Calculated properties

## C12H12N10NiO4S2 in P-1
r²SCAN+rVV10 results
2p-projected electron count per N site in the occupied bands: 3.3
centroid of the occupied N 2p PDOS (E_VBM = 0): -5.00 eV
1s-projected electron count per H site in the occupied bands: 0.5
centroid of the occupied H 1s PDOS (E_VBM = 0): -7.29 eV
3p-projected electron count per S site in the occupied bands: 4.3
centroid of the occupied S 3p PDOS (E_VBM = 0): -1.71 eV

## LaMg6Cu6 in Immm, orthorhombic
r²SCAN results
5d-projected electron count per La site in the occupied bands: 3.2
La 5d-band center vs. EF (occupied states): -1.75 eV
4f-projected electron count per La site in the occupied bands: 0.1
La 4f-band center vs. EF (occupied states): -1.70 eV
3d-projected electron count per Cu site in the occupied bands: 9.8
Cu 3d-band center vs. EF (occupied states): -3.01 eV

## MgPt7Ge2Bi2 in I4/mmm, tetragonal
r²SCAN results
6s-projected electron count per Bi site in the occupied bands: 1.9
Bi 6s-band center vs. EF (occupied states): -11.04 eV
6p-projected electron count per Bi site in the occupied bands: 3.0
Bi 6p-band center vs. EF (occupied states): -3.51 eV

## Na2GaF5 in Cmcm, orthorhombic
r²SCAN results
4s-projected electron count per Ga site in the occupied bands: 0.4
centroid of the occupied Ga 4s PDOS (E_VBM = 0): -4.65 eV
4p-projected electron count per Ga site in the occupied bands: 0.6
centroid of the occupied Ga 4p PDOS (E_VBM = 0): -2.54 eV
2p-projected electron count per F site in the occupied bands: 5.7
centroid of the occupied F 2p PDOS (E_VBM = 0): -1.15 eV

## Ba2AgGa2 in C2/m, monoclinic
r²SCAN results
4p-projected electron count per Ga site in the occupied bands: 2.8
Ga 4p-band center vs. EF (occupied states): -1.45 eV

## Zn4Ga in R-3m, rhombohedral
r²SCAN results
3d-projected electron count per Zn site in the occupied bands: 10
Zn 3d-band center vs. EF (occupied states): -7.86 eV
4s-projected electron count per Ga site in the occupied bands: 1.4
Ga 4s-band center vs. EF (occupied states): -6.07 eV
4p-projected electron count per Ga site in the occupied bands: 2.6
Ga 4p-band center vs. EF (occupied states): -4.50 eV

## C10H13ClN2O4S in C2/m
r²SCAN+rVV10 results
2p-projected electron count per C site in the occupied bands: 2.7
centroid of the occupied C 2p PDOS (E_VBM = 0): -5.10 eV
1s-projected electron count per H site in the occupied bands: 0.6
centroid of the occupied H 1s PDOS (E_VBM = 0): -5.50 eV
2p-projected electron count per O site in the occupied bands: 4.7
centroid of the occupied O 2p PDOS (E_VBM = 0): -4.10 eV

## C10H12Br4Cl2CuN2O in P-1, triclinic
r²SCAN+rVV10 results
3p-projected electron count per Cl site in the occupied bands: 5.0
centroid of the occupied Cl 3p PDOS (E_VBM = 0): -3.73 eV

## Hg2CdSe2S in Cmc21, orthorhombic
r²SCAN+rVV10 results
3p-projected electron count per S site in the occupied bands: 5.1
centroid of the occupied S 3p PDOS (E_VBM = 0): -2.66 eV

## LaMgPdSn2 in I-4m2, tetragonal
r²SCAN results
5d-projected electron count per La site in the occupied bands: 2.2
La 5d-band center vs. EF (occupied states): -2.11 eV
4f-projected electron count per La site in the occupied bands: 0.1
La 4f-band center vs. EF (occupied states): -1.55 eV
4d-projected electron count per Pd site in the occupied bands: 9.4
Pd 4d-band center vs. EF (occupied states): -3.05 eV

## NdCoGa in Pnma, orthorhombic
r²SCAN results
4p-projected electron count per Ga site in the occupied bands: 2.3
Ga 4p-band center vs. EF (occupied states): -2.11 eV

## Au(SeO3)Cl in P-1, triclinic
r²SCAN+rVV10 results
5d-projected electron count per Au site in the occupied bands: 8.9
centroid of the occupied Au 5d PDOS (E_VBM = 0): -3.42 eV
4p-projected electron count per Se site in the occupied bands: 2.1
centroid of the occupied Se 4p PDOS (E_VBM = 0): -4.95 eV
3p-projected electron count per Cl site in the occupied bands: 5.4
centroid of the occupied Cl 3p PDOS (E_VBM = 0): -1.49 eV

## La2Sn5Ge in I4mm
r²SCAN results
5d-projected electron count per La site in the occupied bands: 2.3
La 5d-band center vs. EF (occupied states): -2.93 eV
4f-projected electron count per La site in the occupied bands: 0.2
La 4f-band center vs. EF (occupied states): -1.24 eV
5s-projected electron count per Sn site in the occupied bands: 1.5
Sn 5s-band center vs. EF (occupied states): -7.02 eV

## Nb2PdS5 in C2/m, monoclinic
r²SCAN results
4d-projected electron count per Pd site in the occupied bands: 8.9
Pd 4d-band center vs. EF (occupied states): -3.11 eV
4d-projected electron count per Nb site in the occupied bands: 4.0
3p-projected electron count per S site in the occupied bands: 4.4
S 3p-band center vs. EF (occupied states): -3.47 eV

## TlCeZnSe3 in Cmcm, orthorhombic
r²SCAN+rVV10 results
6s-projected electron count per Tl site in the occupied bands: 1.9
centroid of the occupied Tl 6s PDOS (E_VBM = 0): -5.27 eV
6p-projected electron count per Tl site in the occupied bands: 0.9
5d-projected electron count per Ce site in the occupied bands: 1.8
4f-projected electron count per Ce site in the occupied bands: 1.3
centroid of the occupied Ce 4f PDOS (E_VBM = 0): -0.25 eV

## Li2PaSnCl8 in P-1
r²SCAN+rVV10 results
3p-projected electron count per Cl site in the occupied bands: 5.4
centroid of the occupied Cl 3p PDOS (E_VBM = 0): -3.99 eV

## PbPdF4 in I4/mcm, tetragonal
r²SCAN results
2p-projected electron count per F site in the occupied bands: 5.6
centroid of the occupied F 2p PDOS (E_VBM = 0): -4.43 eV

## Fe2IrPd2Pt2 in C2/m, monoclinic
r²SCAN results
3d-projected electron count per Fe site in the occupied bands: 6.4
Fe 3d-band center vs. EF (occupied states): -3.66 eV
5d-projected electron count per Ir site in the occupied bands: 8.1
Ir 5d-band center vs. EF (occupied states): -2.84 eV
4d-projected electron count per Pd site in the occupied bands: 9.3
Pd 4d-band center vs. EF (occupied states): -3.33 eV

## Y4RuCu in C2/c, monoclinic
r²SCAN results
4d-projected electron count per Y site in the occupied bands: 2.0
Y 4d-band center vs. EF (occupied states): -1.62 eV
4d-projected electron count per Ru site in the occupied bands: 7.5
Ru 4d-band center vs. EF (occupied states): -2.25 eV
3d-projected electron count per Cu site in the occupied bands: 9.7
Cu 3d-band center vs. EF (occupied states): -3.14 eV

## V2P5O16 in P2/c
r²SCAN+U results
3d-projected electron count per V site in the occupied bands: 2.9
V 3d-band center vs. EF (occupied states): -3.43 eV
3p-projected electron count per P site in the occupied bands: 1.0
P 3p-band center vs. EF (occupied states): -7.14 eV
2p-projected electron count per O site in the occupied bands: 4.8
O 2p-band center vs. EF (occupied states): -4.85 eV

## C11H13ON4Cl in P1, triclinic
r²SCAN+rVV10 results
2p-projected electron count per N site in the occupied bands: 3.2
centroid of the occupied N 2p PDOS (E_VBM = 0): -4.39 eV
3p-projected electron count per Cl site in the occupied bands: 5.1
centroid of the occupied Cl 3p PDOS (E_VBM = 0): -3.33 eV

## Na3CeY3Se8 in R-3m, rhombohedral
r²SCAN+rVV10 results
5d-projected electron count per Ce site in the occupied bands: 2.2
4f-projected electron count per Ce site in the occupied bands: 1.0
centroid of the occupied Ce 4f PDOS (E_VBM = 0): -0.49 eV
4d-projected electron count per Y site in the occupied bands: 1.8
4p-projected electron count per Se site in the occupied bands: 4.8
centroid of the occupied Se 4p PDOS (E_VBM = 0): -1.43 eV

## YPd8Cu4 in I4/mmm, tetragonal
r²SCAN results
4d-projected electron count per Y site in the occupied bands: 1.8
Y 4d-band center vs. EF (occupied states): -2.81 eV
4d-projected electron count per Pd site in the occupied bands: 9.4
Pd 4d-band center vs. EF (occupied states): -2.47 eV
3d-projected electron count per Cu site in the occupied bands: 9.8
Cu 3d-band center vs. EF (occupied states): -2.35 eV

## Ba4Y2Fe2O11 in Pmc21, orthorhombic
r²SCAN+U results
5p-projected electron count per Ba site in the occupied bands: 5.9
centroid of the occupied Ba 5p PDOS (E_VBM = 0): -11.13 eV
4d-projected electron count per Y site in the occupied bands: 1.3
centroid of the occupied Y 4d PDOS (E_VBM = 0): -2.58 eV
3d-projected electron count per Fe site in the occupied bands: 5.7
centroid of the occupied Fe 3d PDOS (E_VBM = 0): -5.35 eV